- monoclinic HfO2 (P21/c), W on Hf's site next to a vacancy of Hf, charge -3, spin 1/2, about C1 symmetry, nucleus: O with 1 W at 1.96 Å and 2 Hf at 2.09 to 2.15 Å, 1.96 Å from the atom with the most spin: HSE ¹⁷O principal hyperfine coupling constant (smallest in magnitude) 5.29 MHz, principal component of A(¹⁷O) with the second-largest magnitude 6.38 MHz, ¹⁷O A-tensor eigenvalue of largest magnitude -11.3 MHz, core-polarisation term of the isotropic ¹⁷O HFCC 2.65 MHz
- (0001)-oriented β-Si3N4 with 6.0 NH2 and 6.0 NH surface species per nm², band of the symmetric N-H stretch of weakly hydrogen-bonded NH2 bonded to Si (2 modes per cell) at the reacting site after the step N-H* + SiPh(OMe)3 → N-SiPh(OMe)2* + MeOH, slab model with a cell area of 1.5 nm²: rev-vdW-DF2 (remark: the product may have lower forms) mean bond length ⟨r⟩ of the stretching bonds 1.023 Å
- 0.5 ML O(3-fold hollow)/W(110)-(2×1), C atom (in CO; bonded to O, and to 3 W of the surface) of reacted Mo(CO)6 (split into C5MoO5 (on O) and CO (on W)), coverage = 0.88/nm2: RPBE ΔSCF on r²SCAN+rVV10 geometries (remark: its lab check passed, but had no case like this; other products may be lower) binding energy of the C 1s photoemission line (zero at the Fermi level, calibrated using one measured line) 285.05 eV
- titanium(III) nitride (Fm-3m, No. 225), migration of the Sn interstitial: optB86b-vdW on r²SCAN geometries (remark: not checked against measurements) 3D migration barrier 1.94 eV, solution energy at the highest saddle point, relative to bulk Sn 16.56 eV, ΔE (true interstitial − most stable form, on a host atom's site) 0.69 eV, Em for the direct interstitial mechanism, solute never residing on a host site 1.25 eV
- Mo3Al (Pm-3n, No. 223), Li diffusion via vacancies, on the Mo sublattice, in a pair with one Mo vacancy: r²SCAN Bader atomic charge of lithium in the transition-state configuration 0.82 e, μ(Li) at the transition state 0 μ_B, defect relaxation volume in the saddle-point configuration -1.7 Å^3, shortest Li-Mo interatomic distance at the saddle point 2.49 Å, shortest Li-Al interatomic distance at the saddle point 2.59 Å
- monoclinic zirconium(IV) oxide (P21/c, No. 14), N–Cl defect pair (N_O–Cl_O), charge +3, spin 1/2, on the O site with 3 Zr at a mean 2.09 Å and the O site with 3 Zr at a mean 2.09 Å, about C1 symmetry, nucleus: N with 1 O at 1.37 Å and 2 Zr at 2.15 to 2.26 Å, part of the defect and with the most spin: HSE isotropic hyperfine parameter A_iso of ¹⁴N 32.3 MHz, nitrogen-14 anisotropic hyperfine parameter (A∥ − a)/2 39.3 MHz, ¹⁴N nuclear quadrupole coupling constant -6.76 MHz, ηQ 0.49, spin density integrated over the atom's Voronoi cell 0.765 electrons, local s-channel spin population (PAW-sphere projection) 0.021 electrons
- amorphous Ti48Al12O40, melt-quenched, atoms at rest: LDA + Kubo-Greenwood on PBEsol geometries (remark: the same calculation in r2SCAN missed its lab check on glasses; the true value may be far higher, owing to localization; a learned potential made the glass) residual resistivity ρ0 293 μΩ·cm
- a-InGaZnO4, O atom (neighbours Ga at 1.86 Å (which has 4 O), Ga at 1.88 Å (4 O), Zn at 2.00 Å (3 O); 3.09 Å from the defect) at an O vacancy holding one H (charge 0; as H on metal; the missing O was bonded to 1 Ga and 2 Zn; nearest metals Zn at 1.8 Å, Ga at 1.9 Å, Zn at 2.0 Å, Zn at 2.7 Å and Zn at 3.3 Å): HSE06 on r²SCAN geometries (remark: not checked against measurements; a learned potential made the glass; it may ionize in a larger cell; this form is never the stable one in HSE06) oxygen-17 isotropic hyperfine coupling (HFC) -32.6 MHz, principal ¹⁷O hyperfine coupling constant of smallest magnitude -24.7 MHz, ¹⁷O hyperfine coupling Ayy (intermediate-magnitude principal value) -24.8 MHz, ¹⁷O hyperfine tensor eigenvalue of greatest magnitude -48.4 MHz
- clean wz-ZnO(10-10) surface, ordered monolayer of the sulfonic acid C10H5F17O3S (R-SO3H → RSO3* + H*, R = 1H,1H,2H,2H-perfluorodecyl, H* on a surface anion): r²SCAN+rVV10 on rev-vdW-DF2 geometries (remark: this kind of calculation missed its lab check) optimal packing density among 1.99, 2.39 and 2.98 (lowest energy per molecule) 2.98 molecules/nm²
- ferroelectric o-phase (Pca21) ZrO2 (001) layer between two grounded Ir (111) contacts, single-domain slab with 8 cation planes, fcc iridium strained to fit it, atomically abrupt interfaces, polarization measured from the cubic fluorite structure: PBEsol with a finer k-mesh on r²SCAN+rVV10 geometries (remark: the same calculation in HSE06 missed its lab check; the electrode is strained by up to 6.2%) depth of the valence-band maximum below the electrode Fermi level (P toward the interface) 1.70 eV
- zinc-blende aluminium arsenide, O–C defect pair (O_As–C_As), charge 0, Cs symmetry, local vibrational mode: the 2nd highest of 12 found about its light atoms: HSE06 at r²SCAN's lattice (remark: further local modes may be missing) vibrational wavenumber in the harmonic approximation using a cell with 64 sites and a single k point 615 cm⁻¹
- amorphous In-Ga-Zn-O (In:Ga:Zn = 4:1:1), metal atom (of those within 4 Å) whose 1s level changes most at interstitial H (charge +1): HSE06 on r²SCAN geometries (remark: such values missed their lab check, which had only other elements; a learned potential made the glass; some sites aren't minima in HSE06; some sites include a lasting rearrangement of the glass) mean magnitude of the ¹¹⁵In quadrupolar coupling constant C_Q over 22 sites where that atom is In 224 MHz, magnitude of the ¹¹⁵In NQCC C_Q, lowest of 22 In-occupied sites 83 MHz, ¹¹⁵In C_Q magnitude (max. of 22 In sites) 365 MHz, ¹¹⁵In NQCC (C_Q) magnitude scatter (1σ, N = 22 In sites) 75 MHz, average absolute ¹¹⁵In quadrupole coupling constant C_Q for the 10 sites where In is bonded to 5 O 260 MHz, average absolute ¹¹⁵In quadrupole coupling constant C_Q for the 12 sites where In is bonded to 6 O 195 MHz
- α-cristobalite SiO2(101) with a single-silanol density of 4.9 nm⁻², reaction O-B(OiPr)2* + H2O → O-B(OH)(OiPr)* + iPrOH (co-reactant's ligand exchange; following O-H* + B(OiPr)3 → O-B(OiPr)2* + iPrOH; the grafted B is bonded to one O of the surface), computational cell spanning 1.63 nm^2: HSE06-D3(BJ)//r²SCAN+rVV10 with a CCSD(T) cluster correction (remark: not checked against measurements) adsorption energy prior to reaction (negative values indicate binding) -0.60 eV, reaction energy from separated reactants to separated products 0.55 eV, relative energy of the adsorbed product state before desorption (separated reactants = 0) -0.33 eV, desorption energy of the gas-phase product 0.89 eV
- atomic B adsorbate on the TiSi (210) facet terminated by both Si and Ti, axes b < c < a, 1.0 B atoms/nm², most stable site: RPBE on rescaled rev-vdW-DF2 geometries (remark: the same calculation in rev-vdW-DF2 missed its lab check on pure metals) boron adsorption energy ΔE_ads referenced to BH3(g) − 3/2 H2(g) (negative values are exothermic) 0.72 eV
- clean Mo(110) surface, band of the up-and-down vibration of H bonded to three Mo (mixed with the in-plane vibration of H bonded to three Mo; one mode per cell) at the reacting site before the step NMe2* + H* → HNMe2 (earlier: HNMe2 dissociates at a bond to H), slab model with a cell area of 1.1 nm²: rev-vdW-DF2 (remark: such values missed their lab check in r2SCAN+rVV10) harmonic wavenumber 1184 cm⁻¹
- aqueous conversion of [MoO3(HPO4)]²⁻ (tetrahedral, singlet, ligand bound by 1 phosphoryl O, protonated at phosphoryl O) to [MoO2(PO4)(OH)(H2O)]²⁻ (octahedral, singlet, ligand bound by 2 phosphoryl O), balanced by liquid water; ligand, in any protonation state: phosphate: ωB97M-V/SMD//B3LYP-D4 with 12 explicit outer waters and a learned potential's vibrations (remark: not checked against measurements; unsure by about 10 kJ/mol) standard ΔG at 25 °C 14.0 kJ/mol
- gas-phase dissociative electron attachment e⁻ + Mo(acac)3 → Mo(acac)2⁻ (rearranged) + acac, acac: acetylacetonato: PBE0-D3(BJ)//ωB97X-D3(BJ) (remark: not checked against measurements; a ground state's spin is unsure) 0 K thermochemical limit for the reaction 3.40 eV
- cubic diamond (carbon), interstitial Mg atom (Mg_i), BTE-RTA, T = 300 K, q = -2, n_def = 1e20 cm⁻³, carrier-phonon scattering not included: PBEsol (partly with r²SCAN force constants) + T-matrix and Boltzmann transport (remark: the same calculation in r2SCAN missed its lab check on dopants that give free carriers; from a small supercell, whose images affect the defect strongly) vibrational frequency below which modes carry 50% of the phonon heat flux 3.7 THz, phonon mean free path (MFP) at which cumulative κ reaches 50% of the total 2400 nm
- shorted MIM capacitor with a wurtzite Al0.67Sc0.33N(0001) dielectric and Mo(110) electrodes, 8 cation planes thick, ordered alloy with zigzag chains of the rarer cation, bcc Mo strained to fit the film, single domain, with In in place of all the outermost cations at its top interface, polarized away from the top interface: r²SCAN+rVV10 (remark: not checked against measurements; an interface reacted) film-center-to-bulk ratio of out-of-plane polarization 98 %
- amorphous In-Ga-Zn-O (In:Ga:Zn = 3:2:1), In atom (with a share of the trapped electrons; neighbours O at 2.16, 2.22, 2.22 and 2.29 Å; nearest metal Zn at 3.01 Å; 1.89 Å from the defect) at an O vacancy (charge 0; the missing O was bonded to 3 In and 1 Zn; nearest metals In at 1.9 Å, Zn at 1.9 Å, In at 2.1 Å, In at 3.2 Å and Zn at 3.5 Å): HSE06 ΔSCF on r²SCAN geometries (remark: not checked against measurements; a learned potential made the glass; it may ionize in a larger cell) In 3d binding energy relative to the average for indium in the defect-free film -0.66 eV
- encounter complex for gas-phase conversion of HfI4 and SiH(CH3)3 into HfHI3 and SiI(CH3)3 by ligand exchange, spin singlet: PW6B95-D3(BJ)//ωB97X-D3(BJ) (remark: not checked against measurements) H_rel (298 K, separated reactants as zero) -38.6 kJ/mol
- θ-aluminum(III) oxide, H–Hf defect pair (H_i–Hf_Al), charge +1, spin 1/2, on the Al site with 6 O at a mean 1.93 Å, about Cs symmetry, nucleus: O with 1 H at 1.09 Å and 3 Al at 1.83 to 2.01 Å, 1.09 Å from the atom with the most spin: HSE (remark: this charge is never the stable one) p-projected spin magnetization within the atom's PAW sphere 0.095 electrons
- 2H-MoS2 (P63/mmc), N on S's site next to W on Mo's site, 2H polytype, at the measured lattice, charge 0, Cs symmetry, atom: the defect's N, with 1 W and 2 Mo as neighbours: r²SCAN Einstein frequency along the stiffest axis (all other atoms fixed) 590 cm⁻¹, middle principal Einstein frequency of the atom with the rest of the lattice held fixed 555 cm⁻¹, lowest vibrational wavenumber from the single-atom partial Hessian (all other atoms frozen) 537 cm⁻¹
- Rh(CH2CHCH2)3* dissociation into Rh(CH2CHCH2)2* and CH2CHCH2* on Rh(211) with 7.9 preadsorbed NH per nm², periodic surface cell of 1.78 square nanometres: harmonic transition-state theory on r²SCAN+rVV10//rev-vdW-DF2 (remark: the same calculation in rev-vdW-DF2 missed its lab check on clean surfaces' barriers; an adsorbed state may be short-lived; the slab's lower magnetic state isn't used; may be too fast, as any rise to the separated fragments isn't counted) base-10 logarithm of the forward reaction rate constant in s⁻¹ at 200 °C 11.7, base-10 logarithm of the forward reaction rate constant in s⁻¹ at 300 °C 11.9, base-10 logarithm of the forward reaction rate constant in s⁻¹ at 400 °C 12.1